Computed values

## AgPtSr4 [P4/mmm, no. 123], neutral point defect Pt_i, 24-atom cell, μ_i = μ_i(pure element)
SG4 results
remark: doubtful: it includes the strain energy of another functional's geometry
defect formation energy: -1.5 eV

## Mo2WSSe5 [Cm, no. 8]
HSE06+D3 results
theoretical smallest direct gap: 2.074 eV

## ordered In0.75Ga0.25P0.75Sb0.25 [Amm2, no. 38], neutral point defect P_Ga, 32-atom cell, μ_i = μ_i(pure element)
MACE-MPA-0 (machine-learned potential) results
defect formation energy: 1.4 eV

## (100)-oriented SnNiRhLaAs surface [P4/nmm, no. 129], 8.6 Å thick film
HSEsol results
theoretical band gap: 0.0 eV

## γ-Nb4N3, point defect Hf_Nb (5-fold site), sublattice concentration 1/20
GAM results
substitution energy: -1.1 eV

## SrMgZnGe2 [I-4m2], (100) surface, 6.6 Å film
PBEsol results
surface energy: 0.9 J/m²

## (100)-oriented CrTa4 surface [I4/m, no. 87], 3.6 Å thick film
SevenNet-l3i5 (machine-learned potential) results
surface energy: 2.1 J/m²

## InCuMg2Se4 [Cm, no. 8], neutral point defect V_In, 32-site supercell
TASK results
remark: doubtful: the moment doesn't fit the electron count, so bands are partly filled on this k-mesh
net spin moment of the cell: 2.825 μB
largest spin moment on one atom: 0.390 μB

## SnTiHfS6 [Cm, no. 8], 2D sheet, 1 monolayer
r2SCAN results
theoretical band gap: 1.1 eV

## (110)-oriented Al5Sc4Mg surface [P4/mmm, no. 123], 4.5 Å thick film
HSE12s results
work function: 3.5 eV

## Sn2Ge4Te7 [R-3m, no. 166], point defect In_Ge (site 2 of 2), sublattice concentration 1/16
BEEF-vdW results
density of states within about 0.4 eV of the Fermi level: 0.432 states/eV per atom

## MnFe2Ni2 [R-3m], (0001) surface, 12.0 Å film
r²SCAN+rVV10 results
surface energy: 2.7 J/m²

## (101)-oriented CuMo4Nb5 surface [P4/mmm, no. 123], 9.4 Å thick film
PBEsol results
theoretical band gap: 0.0 eV

## Na3Fr2Br5 [C2/m, no. 12]
PBEsol results
volume: 35 Å³ per atom

## Co, (0001) thin film, ~10 Å thick, outermost Co replaced by Ir
HSE06 results
net moment: 1.2 μB per atom

## In11CdSc2Y2 [Cm, no. 8], widely separated impurity pair
PBEsol results
density of states within about 0.4 eV of the Fermi level: 0.420 states/eV per atom

## BiGaPt2Zr2 [I-42d, no. 122]
r2SCAN results
volume: 21 Å³ per atom

## Sn3GaPd4Y2 [P-4m2, no. 115], neutral point defect V_Sn (5-fold site), 30-atom cell, μ_i = μ_i(pure element)
optB88-vdW results
remark: doubtful: it includes the strain energy of another functional's geometry
defect formation energy: 0.0 eV

## N2SI2 [P21/c, no. 14], 2D sheet, 1 monolayer
rev-vdW-DF2 results
energy of formation: 0.5 eV per atom

## Ga4Ti8CN3 [P-3m1, no. 164]
HSE06 results
density of states within about 0.4 eV of the Fermi level: 0.292 states/eV per atom

## (100)-oriented ThCr2Si2-type Fe2NpGe2 surface, 4.0 Å thick film
r²SCAN+SOC results
remark: doubtful
net moment: 0.1 μB per atom

## BiLa2S [R-3m, no. 166], point defect Ba_La, sublattice concentration 1/14
PBEsol results
density of states within about 0.4 eV of the Fermi level: 0.454 states/eV per atom

## ordered Ge0.5Si0.5O2 [P-421m, no. 113], neutral point defect Si_Ge, 24-atom cell, μ_i = μ_i(pure element)
MS2 results
remark: doubtful: it includes the strain energy of another functional's geometry
defect formation energy: -2.6 eV

## Cr5V3 [P4/mmm, no. 123]
MS-PBEl results
density of states within about 0.4 eV of the Fermi level: 0.712 states/eV per atom

## Sc2MgCSb [P2/m, no. 10], point defect Cl_C, sublattice concentration 1/6
OFR2 results
density of states within about 0.4 eV of the Fermi level: 0.615 states/eV per atom

## VTiC [I41md, no. 109]
HSE06 results
remark: doubtful: it includes the strain energy of another functional's geometry
energy of formation: -0.6 eV per atom

## (11-20)-oriented Zr4SiC2P surface [P-6m2, no. 187], 8.4 Å thick film
HSE06 results
remark: doubtful: it includes the strain energy of another functional's geometry
surface energy: 2.1 J/m²

## Zr8CN7 [P4/mmm, no. 123], neutral point defect V_N (site 3 of 4), 32-site supercell
r2SCAN results
density of states within about 0.4 eV of the Fermi level: 0.314 states/eV per atom

## Cu4Sc3Si4 [C2/m, no. 12], point defect Pb_Si (3-fold site), sublattice concentration 1/12
OFR2 results
density of states within about 0.4 eV of the Fermi level: 0.258 states/eV per atom

## AlZr4N2 [Cmcm, no. 63], point defect O_N, sublattice concentration 1/8
LDA results
density of states within about 0.4 eV of the Fermi level: 0.434 states/eV per atom

## K2HgGeSe4 [I-42m], (100) surface, 4.0 Å film
BLYP results
remark: doubtful: it includes the strain energy of another functional's geometry
surface energy: 0.2 J/m²

## (110)-oriented Co2Mo2W surface [I4mm, no. 107], 10.9 Å thick film
r2SCAN results
density of states within about 0.2 eV of the Fermi level: 0.737 states/eV per atom
spin polarisation near the Fermi level: -30.23 %
largest spin moment on one atom: 1.647 μB